DFT results

| Crystal | Symmetry | Theory | Result |
|---|---|---|---|
| La3P2Se | P-3m1 | r2SCAN+rVV10 | average partial charge on lanthanum by Bader partitioning 1.66 e; average partial charge on phosphorus by Bader partitioning -1.80 e; average partial charge on selenium by Bader partitioning -1.39 e |
| yttrium magnesium indium nitride (Y2MgInN) | P4/mmm | r2SCAN | average partial charge on yttrium by Bader partitioning 1.62 e; average partial charge on magnesium by Bader partitioning 1.56 e; average partial charge on indium by Bader partitioning -2.57 e; average partial charge on nitrogen by Bader partitioning -2.23 e |